Relaxed structures from a DFT study of these cases:
- N on O's site with added H near the interface of amorphous Al2O3 on amorphous InGa3Zn2O8
- N on O's site near the interface of amorphous Al2O3 on amorphous InGa3Zn2O8

They can include metastable forms and reference structures, such as a clean host or a free molecule. Learned potentials proposed many of the starting structures, and made any amorphous part.

A periodic cell (Al52Ga30HIn10NO157Zn20, charge +2), relaxed in r2SCAN:
271
Lattice="11 0 0 0 11 0 0 0 25.3497" pbc="T T T"
Ga 8.35 3.9 0.208
O 7.869 9.389 0.218
O 0.274 9.91 0.287
In 2.499 3.911 0.43
Zn 7.583 0.34 0.713
Zn 3.573 0.698 0.685
O 5.579 7.191 0.667
Ga 5.53 5.232 0.945
Ga 9.584 9.098 0.933
Ga 3.425 7.344 0.997
O 8.937 5.468 1.137
O 5.78 3.208 1.196
O 3.673 5.472 1.165
In 10.98 6.197 1.242
O 1.512 7.736 1.196
O 8.982 2.837 1.594
O 2.971 2.308 1.682
Zn 10.932 2.868 1.716
O 3.283 10.124 1.735
O 0.361 0.986 1.773
Zn 1.433 9.723 1.912
O 9 10.567 2.128
O 6.288 0.371 2.174
O 0.768 4.484 2.34
O 9.88 7.806 2.339
Ga 6.057 2.113 2.604
Zn 8.306 6.44 2.736
O 6.026 5.537 2.768
O 3.949 7.836 2.761
O 7.256 8.037 3.02
Ga 10.299 0.374 3.184
Zn 8.691 3.736 3.233
Ga 5.637 7.312 3.309
Ga 3.861 9.903 3.447
Ga 2.83 2.03 3.466
In 7.313 10.04 3.462
O 0.403 9.844 3.636
O 4.663 2.566 3.846
O 7.305 2.496 3.917
Zn 4.789 4.591 3.858
O 0.979 6.746 3.878
Ga 10.728 8.085 3.974
Ga 1.281 4.855 4.081
O 2.871 0.369 4.154
O 10.057 1.895 4.27
O 8.758 5.292 4.273
Zn 2.82 7.168 4.288
O 5.443 9.788 4.372
O 1.773 2.997 4.584
O 3.154 5.251 4.683
O 8.729 10.714 4.89
O 2.994 8.928 5.032
Ga 8.365 1.571 5.177
O 5.236 7.254 5.153
Zn 1.637 10.347 5.179
Ga 5.546 2.49 5.524
O 5.953 4.303 5.578
O 10.094 8.022 5.672
Zn 10.769 2.95 5.836
O 0.571 4.767 5.85
Ga 4.667 8.885 5.947
O 6.708 1.171 6.05
In 7.868 5.03 6.174
Zn 4.843 5.864 6.348
O 8.803 2.934 6.465
In 2.493 3.885 6.511
O 4.113 2.484 6.709
Zn 10.828 6.389 6.66
In 9.221 9.626 6.681
O 0.673 10.291 6.796
O 4.625 10.473 6.969
O 7.186 9.197 7.211
Ga 6.406 10.852 7.334
O 1.015 2.524 7.438
O 9.223 5.792 7.488
O 6.348 6.043 7.597
O 3.708 5.125 7.714
O 1.339 7.111 7.684
O 4.264 8.094 7.756
Zn 1.5 0.641 7.902
O 8.905 0.328 7.99
Ga 0.939 8.828 7.981
Ga 4.511 1.971 8.415
In 8.11 2.286 8.437
O 6.198 1.229 8.634
O 10.151 9.015 8.593
Ga 3.943 9.822 8.642
Zn 3.011 6.757 8.705
In 6.244 7.857 8.739
O 3.256 0.747 8.856
Ga 5.466 4.86 8.92
O 7.155 4.056 9.059
O 2.143 9.559 9.137
Ga 0.387 2.814 9.182
Zn 8.835 5.204 9.272
O 0.306 0.924 9.616
O 9.673 3.297 9.554
O 5.568 9.732 9.621
O 4.504 3.33 9.653
Ga 9.69 10.925 9.689
O 1.588 4.076 9.854
O 4.867 6.343 9.895
O 7.839 7.246 9.938
Ga 9.526 7.962 9.989
O 10.206 6.318 10.35
Zn 6.414 0.319 10.447
Zn 2.351 0.182 10.544
O 8.29 1.022 10.465
Ga 3.078 3.369 10.815
O 2.384 7.055 10.796
O 9.746 9.526 11.042
In 0.894 5.61 11.224
N 2.145 1.857 11.453
O 3.314 9.804 11.491
In 9.081 2.59 11.647
Zn 7.702 6.293 11.692
Ga 4.23 6.492 11.668
H 0.657 3.099 11.782
O 5.424 1.021 11.971
O 10.918 3.69 12.04
O 3.46 4.738 12.013
O 8.196 4.481 12.117
Ga 2.227 8.49 12.105
O 5.95 6.928 12.33
Zn 4.665 10.331 12.649
O 10.207 1.12 12.811
Ga 1.059 1.222 12.891
O 0.55 8.222 12.946
Ga 9.809 9.095 12.859
O 8.414 7.848 12.954
O 3.483 7.544 13.12
Ga 6.123 1.953 13.346
O 0.766 5.596 13.334
O 1.667 10.648 13.477
O 7.971 2.151 13.597
O 5.947 3.745 13.639
Ga 6.671 8.114 13.553
Zn 4.075 4.216 13.726
O 6.236 9.95 13.74
Al 7.81 4.114 13.808
Al 0.169 4.056 13.936
O 1.256 2.65 14.005
Al 0.709 7.034 14.297
O 9.656 10.017 14.441
Ga 9.39 0.955 14.56
O 9.508 4.031 14.581
O 7.467 5.62 14.773
Al 3.725 7.503 14.931
O 5.445 1.371 15.038
O 4.172 5.699 15.061
O 5.763 7.588 15.126
O 3.407 9.324 15.139
Al 1.975 10.397 15.154
O 10.306 7.255 15.3
Al 6.37 10.857 15.293
O 2.062 6.827 15.353
O 3.26 3.415 15.457
Al 5.857 5.761 15.641
Al 8.758 6.47 15.726
O 7.977 0.375 15.84
Al 1.475 2.474 15.789
O 0.821 4.272 15.782
O 10.494 1.888 15.884
Al 2.517 5.117 15.852
Al 9.946 8.97 15.93
O 2.281 0.91 15.995
Al 4.76 2.692 16.13
O 8.269 8.201 16.093
O 0.663 9.596 16.072
Al 9.782 3.539 16.38
O 5.82 4.099 16.471
O 5.75 9.795 16.524
Al 6.608 8.202 16.751
Al 4.084 9.366 16.794
O 9 5.163 16.929
O 8.109 2.85 16.952
O 4.064 7.639 17.014
O 6.704 6.352 17.191
Al 7.997 1.179 17.442
Al 7.329 4.397 17.381
O 4.35 1.921 17.624
O 2.607 5.265 17.601
O 1.592 2.558 17.729
O 2.908 10.191 17.677
Al 1.156 9.602 17.803
Al 2.72 1.017 17.901
Al 2.894 6.943 18.14
O 10.242 9.098 18.147
O 10.376 3.464 18.181
O 6.578 0.606 18.317
O 1.451 7.937 18.262
Al 1.254 4.308 18.374
O 9.401 0.792 18.452
Al 10.962 1.79 18.517
O 6.906 8.53 18.474
O 0.942 0.215 18.574
O 0.185 5.713 18.613
Al 7.307 6.823 18.941
Al 9.519 5.039 18.965
Al 10.801 7.426 18.963
O 7.571 4.761 19.096
O 9.054 6.847 19.09
Al 5.18 1.562 19.193
Al 6.435 10.067 19.38
Al 9.509 10.243 19.355
O 4.78 9.345 19.644
O 3.443 0.951 19.656
O 3.532 6.774 19.759
O 6.009 2.902 20.126
O 1.962 4.223 20.074
O 6.023 6.434 20.1
O 0.527 1.911 20.23
O 8.011 10.079 20.236
Al 1.048 0.162 20.472
Al 6.202 4.688 20.532
O 5.75 0.452 20.608
Al 4.949 7.812 20.62
O 2.169 9.749 20.591
O 9.846 4.685 20.688
O 0.232 7.488 20.694
Al 3.851 10.494 20.671
Al 3.009 5.482 20.815
O 10.501 10.332 20.778
Al 1.373 3.013 21.256
O 4.435 4.606 21.404
Al 6.624 1.796 21.479
Al 1.787 8.171 21.544
Al 0.097 5.8 21.563
O 6.307 8.585 21.601
O 1.858 6.266 21.897
O 3.654 8.182 21.88
Al 7.674 9.581 21.908
O 8.306 2.342 21.953
O 7.245 4.877 22.03
Al 8.911 4.179 22.138
O 1.072 0.426 22.266
O 2.757 2.441 22.257
O 0.508 3.999 22.401
O 3.978 10.921 22.485
Al 10.689 10.2 22.602
Al 4.192 3.388 22.671
O 9.165 9.066 22.724
O 7.163 0.12 22.834
O 5.68 2.446 22.842
O 9.844 6.034 22.789
O 0.885 8.847 23.04
Al 2.547 0.819 23.05
Al 6.652 5.782 23.44
O 5.071 6.414 23.404
Al 8.517 1.385 23.462
Al 4.277 7.941 23.488
Al 5.439 10.836 23.532
Al 9.318 7.485 23.56
O 10.01 0.49 23.881
O 9.309 3.736 23.921
O 7.64 7.133 24.035
Al 0.074 3.972 24.076
O 5.466 9.162 24.121
O 4.093 3.512 24.427
O 2.95 8.037 24.636
O 2.136 0.557 24.704
Al 5.74 2.607 24.769
O 6.685 4.596 24.813
Al 1.122 8.413 24.791
O 5.144 0.884 24.91
O 7.564 1.931 24.865
O 0.956 5.179 24.995
O 10.334 7.715 24.999
O 0.55 2.609 25.096
Al 6.654 8.223 25.066
Al 0.433 0.766 25.25

A periodic cell (Al52Ga30HIn10NO157Zn20), relaxed in r2SCAN:
271
Lattice="11 0 0 0 11 0 0 0 25.3497" pbc="T T T"
Ga 8.363 3.914 0.221
O 7.885 9.379 0.221
O 0.292 9.914 0.288
In 2.512 3.911 0.417
Zn 7.603 0.337 0.695
Zn 3.591 0.7 0.676
O 5.635 7.2 0.739
Ga 5.545 5.231 0.938
Ga 9.6 9.089 0.933
Ga 3.427 7.348 0.992
O 3.689 5.479 1.129
O 8.95 5.483 1.121
O 5.786 3.187 1.192
In 10.981 6.199 1.224
O 1.515 7.736 1.183
O 8.972 2.83 1.602
O 2.98 2.312 1.672
Zn 10.925 2.883 1.705
O 3.288 10.133 1.73
O 0.364 1 1.771
Zn 1.444 9.72 1.917
O 6.307 0.354 2.141
O 9.021 10.559 2.131
O 0.77 4.498 2.322
O 9.9 7.801 2.338
Ga 6.044 2.084 2.601
O 3.944 7.84 2.745
O 6.031 5.501 2.765
Zn 8.327 6.396 2.759
O 7.294 8.006 3.066
Ga 10.314 0.378 3.183
Ga 5.647 7.296 3.231
Zn 8.687 3.638 3.292
Ga 3.856 9.9 3.449
In 7.332 10.025 3.439
Ga 2.821 2.03 3.456
O 0.417 9.853 3.646
O 4.659 2.535 3.848
Zn 4.814 4.567 3.886
O 1.025 6.774 3.879
O 7.272 2.408 3.955
Ga 10.755 8.089 3.968
O 2.848 0.367 4.137
Ga 1.292 4.876 4.059
O 10.005 1.885 4.265
O 8.74 5.226 4.284
Zn 2.877 7.173 4.333
O 5.463 9.828 4.33
O 1.742 2.996 4.547
O 3.15 5.23 4.651
O 8.711 10.681 4.92
O 3.046 8.949 5.039
O 5.217 7.248 5.083
Ga 8.333 1.517 5.248
Zn 1.668 10.339 5.222
Ga 5.542 2.434 5.538
O 5.941 4.259 5.591
O 10.075 7.996 5.645
Zn 10.75 2.963 5.788
O 0.558 4.778 5.815
Ga 4.79 8.907 5.916
O 6.707 1.175 6.191
In 7.836 5.024 6.195
Zn 4.833 5.886 6.328
O 8.81 2.893 6.502
In 2.473 3.884 6.487
O 4.065 2.461 6.676
Zn 10.805 6.374 6.659
In 9.095 9.508 6.672
O 0.676 10.291 6.819
O 4.665 10.489 6.94
O 7.051 9.079 7.083
O 0.976 2.532 7.378
O 9.194 5.804 7.484
Ga 6.449 10.804 7.535
O 6.317 6.027 7.593
O 3.668 5.133 7.679
O 1.295 7.124 7.677
O 4.233 8.072 7.716
O 8.566 0.181 8.046
Zn 1.405 0.656 7.976
Ga 0.902 8.837 8.004
Ga 4.434 1.95 8.385
In 7.992 2.296 8.457
Ga 3.906 9.796 8.529
O 10.092 9.015 8.572
O 6.106 1.269 8.74
Zn 2.949 6.731 8.704
In 6.185 7.812 8.721
O 3.201 0.697 8.825
Ga 5.382 4.846 8.878
Ga 0.248 2.913 9.057
O 7.059 4.057 9.083
O 2.149 9.482 9.185
Zn 8.705 5.246 9.254
O 0.074 1.008 9.477
O 9.556 3.363 9.49
O 5.608 9.793 9.46
O 4.399 3.324 9.604
O 1.541 4.071 9.736
Ga 9.546 10.941 9.701
O 4.814 6.326 9.895
O 7.774 7.271 9.951
Ga 9.469 7.974 9.984
O 10.117 6.333 10.361
O 8.211 1.056 10.528
Zn 2.645 0.026 10.627
Zn 6.265 0.348 10.556
H 1.281 1.799 10.71
Ga 2.979 3.354 10.766
O 2.293 6.907 10.771
O 9.701 9.536 11.04
In 0.757 5.463 11.185
N 2.107 1.747 11.305
In 9.141 2.61 11.634
O 3.438 9.6 11.552
Zn 7.692 6.289 11.716
Ga 4.23 6.396 11.682
O 10.893 3.651 11.963
O 3.481 4.637 12.012
Ga 2.231 8.326 12.015
O 5.26 0.979 12.089
O 8.14 4.474 12.131
O 5.929 6.911 12.341
O 10.314 1.097 12.873
Ga 1.158 1.366 12.903
Ga 9.795 9.1 12.862
O 8.376 7.881 12.953
O 0.594 8.312 12.99
O 3.424 7.398 13.129
Zn 4.261 10.462 13.071
O 0.726 5.61 13.333
Ga 6.127 1.919 13.366
Ga 6.612 8.169 13.519
O 2.095 10.913 13.517
O 7.988 2.12 13.586
O 5.946 3.707 13.697
Al 0.08 4.022 13.689
Al 7.811 4.086 13.82
Zn 4.059 4.177 13.752
O 6.173 9.976 13.779
O 1.282 2.777 14.05
Al 0.731 7.042 14.291
O 9.673 10.014 14.452
Ga 9.436 0.961 14.575
O 9.54 4.019 14.577
O 7.488 5.598 14.787
Al 3.735 7.462 14.933
O 5.459 1.357 15.084
O 4.186 5.675 15.083
O 5.769 7.576 15.121
O 3.464 9.322 15.109
Al 2.044 10.447 15.187
O 10.324 7.271 15.292
Al 6.409 10.854 15.319
O 2.066 6.81 15.374
O 3.27 3.417 15.5
Al 5.876 5.749 15.643
Al 8.778 6.475 15.716
Al 1.461 2.506 15.831
O 8.015 0.376 15.856
O 10.538 1.888 15.904
Al 2.522 5.109 15.899
Al 9.967 8.974 15.944
O 2.295 0.953 16.041
O 0.704 9.619 16.034
O 0.834 4.264 16.056
O 8.288 8.199 16.094
Al 4.779 2.697 16.156
Al 9.877 3.578 16.38
O 5.845 4.095 16.495
O 5.782 9.786 16.544
Al 6.635 8.191 16.752
Al 4.122 9.356 16.799
O 8.155 2.859 16.936
O 9.031 5.176 16.924
O 4.069 7.638 17.01
O 6.721 6.353 17.189
Al 8.028 1.198 17.449
Al 7.373 4.394 17.371
O 4.37 1.926 17.65
O 2.678 5.28 17.64
O 2.92 10.197 17.629
O 1.609 2.534 17.798
Al 1.174 9.61 17.78
Al 2.738 1.027 17.921
O 10.254 9.107 18.097
O 10.375 3.461 18.219
Al 2.913 6.957 18.159
O 1.467 7.953 18.25
O 6.607 0.608 18.319
Al 1.244 4.327 18.288
O 9.429 0.801 18.457
Al 10.987 1.799 18.543
O 6.926 8.521 18.477
O 0.955 0.198 18.587
O 0.192 5.731 18.576
Al 7.327 6.816 18.944
Al 9.546 5.049 18.966
Al 10.822 7.426 18.966
O 7.593 4.765 19.09
O 9.069 6.858 19.097
Al 5.208 1.547 19.202
Al 9.538 10.247 19.339
Al 6.456 10.052 19.392
O 4.785 9.347 19.61
O 3.467 0.928 19.665
O 3.535 6.801 19.781
O 6.038 2.895 20.125
O 1.942 4.247 20.053
O 6.031 6.427 20.092
O 8.046 10.092 20.221
O 0.537 1.889 20.257
Al 1.067 0.146 20.478
Al 6.215 4.685 20.527
O 5.781 0.445 20.612
Al 4.978 7.827 20.619
O 2.182 9.735 20.585
O 9.868 4.702 20.689
O 0.265 7.489 20.684
Al 3.861 10.462 20.674
Al 3.01 5.482 20.808
O 10.52 10.318 20.771
Al 1.382 3.032 21.233
O 4.443 4.594 21.379
Al 6.649 1.795 21.48
Al 1.811 8.146 21.534
Al 0.131 5.819 21.552
O 6.33 8.603 21.567
O 1.891 6.25 21.93
O 3.681 8.213 21.879
Al 7.692 9.576 21.885
O 8.329 2.345 21.955
O 7.261 4.879 22.028
Al 8.94 4.2 22.14
O 2.764 2.443 22.24
O 1.092 0.396 22.274
O 0.508 3.984 22.398
O 3.996 10.927 22.482
Al 10.708 10.181 22.594
Al 4.204 3.388 22.657
O 9.178 9.062 22.718
O 7.184 0.115 22.831
O 5.699 2.456 22.834
O 9.871 6.033 22.788
Al 2.563 0.824 23.042
O 0.9 8.831 23.037
Al 6.651 5.777 23.439
O 5.077 6.397 23.433
Al 8.534 1.379 23.456
Al 4.296 7.922 23.478
Al 5.457 10.813 23.526
Al 9.327 7.48 23.553
O 10.025 0.484 23.878
O 9.316 3.749 23.929
O 7.653 7.123 24.032
Al 0.081 3.977 24.07
O 5.477 9.148 24.134
O 4.1 3.495 24.416
O 2.969 8.043 24.634
O 2.15 0.575 24.699
Al 5.756 2.599 24.76
O 6.695 4.585 24.816
Al 1.139 8.413 24.784
O 5.158 0.876 24.892
O 7.58 1.922 24.855
O 0.971 5.18 24.985
O 10.344 7.723 24.991
O 0.549 2.613 25.095
Al 6.667 8.209 25.072
Al 0.446 0.769 25.245

A periodic cell (Al52Ga30HIn10NO157Zn20), relaxed in r2SCAN:
271
Lattice="11 0 0 0 11 0 0 0 25.3497" pbc="T T T"
Ga 8.352 3.907 0.23
O 7.863 9.375 0.218
O 0.273 9.907 0.284
In 2.503 3.907 0.437
Zn 7.575 0.332 0.705
Zn 3.589 0.677 0.682
O 5.6 7.201 0.722
Ga 9.58 9.086 0.927
Ga 5.533 5.242 0.957
Ga 3.429 7.349 1.002
O 8.938 5.471 1.139
O 5.783 3.195 1.207
O 3.676 5.475 1.15
In 10.971 6.192 1.234
O 1.505 7.728 1.187
O 8.964 2.824 1.612
O 2.978 2.291 1.673
Zn 10.912 2.865 1.709
O 3.279 10.1 1.723
O 0.345 0.984 1.776
Zn 1.428 9.707 1.907
O 8.981 10.555 2.121
O 6.269 0.349 2.156
O 0.775 4.471 2.312
O 9.863 7.789 2.325
Ga 6.032 2.087 2.611
O 6.006 5.516 2.79
Zn 8.291 6.388 2.762
O 3.924 7.822 2.778
O 7.261 7.993 3.104
Ga 10.271 0.367 3.179
Zn 8.685 3.65 3.294
Ga 5.617 7.294 3.33
Ga 3.838 9.857 3.448
In 7.283 10.015 3.448
Ga 2.816 2.009 3.456
O 0.371 9.823 3.605
O 7.267 2.425 3.949
O 4.644 2.528 3.856
Zn 4.786 4.561 3.894
O 0.974 6.735 3.868
Ga 10.711 8.061 3.959
O 2.845 0.339 4.124
Ga 1.272 4.831 4.057
O 9.995 1.874 4.275
O 8.722 5.229 4.3
Zn 2.819 7.145 4.347
O 5.421 9.766 4.363
O 1.739 2.957 4.56
O 3.116 5.209 4.651
O 8.688 10.678 4.884
O 2.971 8.924 5.058
Zn 1.601 10.332 5.14
Ga 8.31 1.512 5.233
O 5.152 7.228 5.159
Ga 5.516 2.429 5.549
O 5.923 4.251 5.597
O 10.034 7.972 5.638
Zn 10.718 2.93 5.83
O 0.53 4.725 5.804
Ga 4.673 8.884 5.976
O 6.67 1.126 6.131
In 7.823 4.993 6.212
Zn 4.821 5.837 6.388
O 8.773 2.87 6.508
In 2.455 3.876 6.498
Zn 10.759 6.322 6.617
In 9.091 9.543 6.647
O 4.063 2.468 6.702
O 0.499 10.298 6.667
O 4.6 10.465 6.987
O 7.066 9.104 7.135
O 0.972 2.496 7.412
O 9.203 5.722 7.505
Ga 6.381 10.801 7.483
O 6.323 5.984 7.63
O 1.289 7.082 7.56
O 3.619 5.124 7.715
Zn 1.462 0.589 7.753
O 4.221 8.078 7.795
Ga 0.821 8.787 7.796
O 8.671 0.217 8.024
Ga 4.441 1.962 8.421
In 8.033 2.256 8.486
O 10.071 8.958 8.523
O 6.121 1.243 8.71
Zn 2.928 6.753 8.664
In 6.198 7.806 8.748
Ga 3.868 9.826 8.658
O 3.163 0.751 8.806
O 2.013 9.596 8.877
Ga 5.46 4.832 8.96
Ga 0.357 2.774 9.159
O 7.138 4.022 9.151
Zn 8.797 5.168 9.294
O 0.193 0.866 9.533
O 5.59 9.761 9.519
O 9.647 3.239 9.571
O 4.448 3.338 9.637
Ga 9.579 10.879 9.677
O 1.55 3.999 9.885
O 4.904 6.326 9.929
O 7.812 7.235 9.954
Ga 9.506 7.923 9.956
Zn 1.953 0.186 10.329
O 10.188 6.287 10.335
Zn 6.331 0.271 10.546
O 8.239 0.988 10.518
O 2.35 7.016 10.697
Ga 3.056 3.293 10.854
O 9.749 9.491 11.006
In 0.888 5.578 11.19
O 3.112 9.847 11.211
N 2.355 1.716 11.542
In 9.091 2.557 11.667
Zn 7.724 6.293 11.738
Ga 4.289 6.46 11.686
H 0.652 3.113 11.776
O 5.393 1.063 12.027
O 3.483 4.723 12.013
Ga 2.252 8.467 11.965
O 10.914 3.683 12.06
O 8.216 4.464 12.138
Zn 3.657 0.317 12.381
O 5.983 6.945 12.377
O 10.281 1.089 12.828
Ga 9.815 9.088 12.843
Ga 1.121 1.289 12.9
O 0.611 8.307 12.935
O 3.474 7.552 13.042
O 8.457 7.824 12.956
O 0.75 5.639 13.302
Ga 6.186 1.873 13.418
Ga 6.692 8.248 13.516
O 1.992 10.806 13.529
O 8.034 2.125 13.624
O 5.995 3.687 13.682
Zn 4.131 4.19 13.714
Al 7.832 4.103 13.827
O 6.576 10.04 13.786
O 1.27 2.7 14.032
Al 0.194 4.101 13.957
Al 0.768 7.085 14.258
O 9.731 10.019 14.433
Ga 9.441 0.943 14.588
O 9.537 4.044 14.602
O 7.503 5.616 14.786
Al 3.78 7.53 14.853
O 4.217 5.721 15.016
O 5.523 1.366 15.121
O 5.799 7.62 15.112
O 3.463 9.295 15.19
Al 2.092 10.422 15.217
O 2.121 6.852 15.314
O 10.365 7.276 15.28
Al 6.473 10.839 15.32
O 3.308 3.437 15.467
Al 5.891 5.803 15.631
Al 8.811 6.484 15.703
Al 1.511 2.518 15.806
O 0.87 4.323 15.789
Al 2.572 5.152 15.845
O 8.072 0.38 15.907
O 10.538 1.912 15.916
Al 9.999 8.984 15.922
O 2.327 0.961 16.032
O 8.332 8.203 16.111
O 0.717 9.634 16.064
Al 4.81 2.714 16.15
Al 9.799 3.552 16.397
O 5.84 4.141 16.485
O 5.803 9.802 16.554
Al 6.662 8.215 16.752
Al 4.147 9.34 16.838
O 9.037 5.19 16.931
O 8.125 2.881 16.968
O 4.144 7.623 17.078
O 6.745 6.374 17.191
Al 7.355 4.445 17.377
Al 8.031 1.212 17.479
O 2.649 5.289 17.6
O 4.382 1.964 17.654
O 1.625 2.597 17.748
O 2.945 10.213 17.652
Al 1.197 9.622 17.803
Al 2.759 1.044 17.91
O 10.29 9.125 18.149
O 10.401 3.487 18.188
Al 2.938 6.956 18.163
O 6.61 0.625 18.341
O 1.493 7.956 18.254
Al 1.287 4.345 18.372
O 9.44 0.828 18.48
Al 0.001 1.817 18.514
O 6.951 8.545 18.485
O 0.983 0.239 18.572
O 0.214 5.74 18.594
Al 9.554 5.069 18.96
Al 7.34 6.842 18.951
Al 10.84 7.447 18.973
O 7.599 4.787 19.098
O 9.087 6.871 19.1
Al 5.214 1.571 19.208
Al 6.462 10.067 19.402
Al 9.543 10.266 19.355
O 4.792 9.363 19.619
O 3.472 0.959 19.665
O 3.539 6.792 19.794
O 6.045 2.915 20.135
O 1.974 4.254 20.087
O 6.042 6.447 20.098
O 0.557 1.925 20.232
O 8.05 10.118 20.237
Al 1.075 0.178 20.473
Al 6.226 4.705 20.534
O 5.775 0.464 20.626
Al 4.982 7.842 20.625
O 2.186 9.763 20.586
O 9.879 4.707 20.683
O 0.274 7.505 20.694
Al 3.87 10.492 20.672
O 10.53 10.349 20.779
Al 3.026 5.502 20.852
Al 1.386 3.035 21.258
O 4.456 4.605 21.401
Al 6.649 1.813 21.488
Al 1.812 8.169 21.54
Al 0.129 5.836 21.556
O 6.331 8.621 21.574
O 3.675 8.219 21.88
Al 7.694 9.591 21.896
O 8.331 2.355 21.966
O 7.268 4.888 22.035
O 1.884 6.261 21.953
Al 8.951 4.217 22.146
O 1.09 0.437 22.27
O 2.769 2.457 22.261
O 0.495 3.985 22.408
O 3.993 10.938 22.486
Al 10.711 10.202 22.596
Al 4.21 3.398 22.675
O 9.182 9.07 22.719
O 7.183 0.123 22.846
O 5.701 2.464 22.849
O 9.854 6.039 22.778
O 0.906 8.857 23.04
Al 2.563 0.833 23.053
Al 6.645 5.777 23.446
O 5.074 6.404 23.421
Al 8.529 1.388 23.466
Al 4.283 7.924 23.483
Al 5.454 10.82 23.528
Al 9.316 7.485 23.551
O 10.023 0.492 23.881
O 9.312 3.755 23.941
O 7.645 7.125 24.037
Al 0.078 3.968 24.083
O 5.46 9.155 24.135
O 4.096 3.5 24.433
O 2.957 8.034 24.638
O 2.143 0.56 24.706
Al 5.75 2.606 24.776
O 6.685 4.591 24.827
Al 1.129 8.407 24.785
O 5.156 0.878 24.902
O 7.574 1.927 24.87
O 0.963 5.175 24.994
O 10.338 7.714 24.986
O 0.548 2.603 25.102
Al 6.645 8.207 25.068
Al 0.438 0.76 25.25
